Simulation summary

Task: estimate the DFT-r2SCAN result for Ni5Pd2 (space group Ibam).
Answer: spontaneous magnetization 0.62 T and spin polarization at the Fermi level -75 %